Calculated properties

| Formula | Space group | Method | Result |
|---|---|---|---|
| monoclinic Pb2CoWO6 | C2/m, no. 12 | r²SCAN+U | computed direct gap Eg^dir 2.51 eV; computed band gap including spin-orbit coupling 2.29 eV |
| monoclinic Ba3CrSn2O9 | C2/m, no. 12 | r²SCAN+U | computed direct gap Eg^dir 0.74 eV; computed band gap including spin-orbit coupling 0.71 eV |
| BaHfSi3O9 | P-6c2 | DFT-r2SCAN | computed direct gap Eg^dir 5.52 eV; computed band gap including spin-orbit coupling 5.34 eV |
| trigonal Na3CrCl6 | P-31c, no. 163 | r²SCAN+U | computed direct gap Eg^dir 3.10 eV |
| Sr5Cr3O12F | P21 | r²SCAN+U | computed direct gap Eg^dir 0.54 eV |
| hexagonal Y3NiAlS7 | P6_3, no. 173 | DFT-r2SCAN | computed direct gap Eg^dir 1.70 eV |
| monoclinic CdAl4O7 | C2/c, no. 15 | DFT-r2SCAN | computed direct gap Eg^dir 3.80 eV |
| matlockite-type SrClF | - | DFT-r2SCAN | computed direct gap Eg^dir 6.51 eV |